Simulation summary

Task: estimate the EAM (force field) result for CoPtCu2 in P2/m (remark: without LO-TO splitting).
Answer: highest-frequency Γ mode without LO–TO splitting 282 cm^-1